Calculated properties

| Compound | Space group | Case | Method | Remark | Result |
|---|---|---|---|---|---|
| hafnium zirconium oxide HfZrO4 | P-1 | indium-on-zirconium substitution (In_Zr), ordered alloy | r2SCAN meta-GGA | this charge state isn't settled | distance from the In atom to its nearest neighbour, O (charge +3) 2.07 Å; displacement of the In atom from the lattice site (charge +3) 0.24 Å |
| rutile TiO2 | P42/mnm | indium-on-titanium substitution (In_Ti) | r2SCAN meta-GGA | - | distance from the In atom to its nearest neighbour, O (charge +1) 2.06 Å; displacement of the In atom from the lattice site (charge +1) 0.09 Å |